Computed values

Q: What does r²SCAN on r²SCAN+rVV10 geometries give for a surface Si atom (bonded to 3 Si, and to C of the adsorbate; 1.9 Å below the adsorbate-free surface's top heavy atom) beside reacted Hf(MeCp)2Me(OMe) (split into C13H17ClHfO (with Cl from the slab, with no bond to the surface) and CH3 (on Si)) on Si(100)-(2×1) with the dangling bond of every dimer atom saturated by one Cl (0.42 nm⁻² coverage) (remark: other products may be lower)?
A: The Bader charge of Si (ground state) is 0.91 e and the Bader charge of Si (with the core hole, counting its charge) is -0.64 e.

Task: estimate the DFT-r2SCAN result for Si-site Sc next to a C monovacancy (Sc$_{Si}$–V$_{C}$) in 4H-carborundum (4H polytype, charge -1, on the C site with 4 Si at 1.88 to 1.90 Å and the Si site with 4 C at 1.88 to 1.89 Å, atom: Si with 3 C at 1.90 to 1.91 Å, 1.9 Å from the defect) (remark: the ground state's spin is unsure; the vacancy's electrons may be shared out unevenly).
Answer: Bader charge of Si (ground state) 1.62 e and change in the Bader charge of Si (from the perfect crystal) -1.11 e

Task: estimate the DFT-r2SCAN result for Sc on Zr's site next to Si on Zr's site in monoclinic ZrO2 (space group P21/c) (charge -1, atom: Si with 4 O at 1.64 to 1.72 Å, part of the defect).
Answer: Bader charge of Si (ground state) 3.15 e

Q: What does DFT-r2SCAN give for Y-site Al next to Y-site Si (Al$_{Y}$–Si$_{Y}$) in cubic yttrium(III) oxide (charge +1, on the Y site with 6 O at 2.28 Å and the Y site with 6 O at 2.25 to 2.33 Å, atom: Si with 4 O at 1.66 to 1.69 Å, part of the defect)?
A: The Bader charge of Si (ground state) is 3.16 e.